Calculated properties

Formula & Space group & System & Functional & Remark & Result \\
\hline
V₅Ge(100) surface & Cmmm & 10.3 Å slab & DFT-r2SCAN & - & work function Φ 4.90 eV \\
Ru₄Zn₂GaGe & P4/mmm & neutral Ru-on-Ge antisite defect, 32 atoms/cell & LDA (VWN) & - & D(E) averaged from about 0.4 eV below to about 0.4 eV above EF 1.084 states/eV per atom \\
TiAl₇ & P2/m & - & DFT-PBEsol & - & D(E) averaged from about 0.4 eV below to about 0.4 eV above EF 0.486 states/eV per atom \\
VCoGe & Pnma & (100) surface, 8.9 Å film & DFT-r2SCAN & - & mean nearest-neighbour (NN) spacing 2.310 Å; z_max − z_min of the slab's atomic positions 7.363 Å; minimum interatomic distance 2.251 Å \\
ZnGeN₂(112̄0) surface & R3m & 8.0 Å slab & DFT-r2SCAN & - & mean nearest-neighbour (NN) spacing 1.846 Å; z_max − z_min of the slab's atomic positions 6.914 Å; minimum interatomic distance 1.738 Å \\
HfTi₅Ni₄Zn₂ & I4/mmm & - & PET-OMat-S (machine-learned potential) & - & G_VRH 22.09 GPa; VRH-averaged elastic modulus E 62.89 GPa; highest zone-center phonon frequency of the computed cell 289.0 cm⁻¹; polycrystalline Poisson's ratio ν (Hill average) 0.423; longitudinal sound speed in the polycrystalline material 4.735 km s⁻¹; transverse acoustic velocity vT in polycrystalline form 1.728 km s⁻¹ \\
ScSe₂ & - & Sc-site Ti in a sheet, on 1 of 12 sublattice sites & DFT-PBEsol & - & ionisation energy 5.30 eV \\
GaAlAsSb & Cm & (010) surface, 13.3 Å film & DFT-HSE06 & - & theoretical energy gap 0.00 eV \\
La₄GeBiTe₂ & P2/m & - & mBEEF & - & D(E) averaged from about 0.4 eV below to about 0.4 eV above EF 0.363 states/eV per atom \\
SrInBi₂ & P4/mmm & neutral Sr self-interstitial, 32-atom cell, chemical potentials of the pure elements & r2SCAN+SOC & doubtful: it includes the strain energy of another functional's geometry & formation enthalpy -0.23 eV \\
LaSc₅Rh₄(110) surface & P4/mmm & 9.1 Å slab & optB88-vdW & - & D(E) averaged from about 0.2 eV below to about 0.2 eV above EF 0.854 states/eV per atom \\
ZrCuGaGe & P4/nmm & neutral Cu-on-Zr antisite, 32-atom cell, from the pure elements & DFT-HSE06 & doubtful: it includes the strain energy of another functional's geometry & formation enthalpy 2.90 eV \\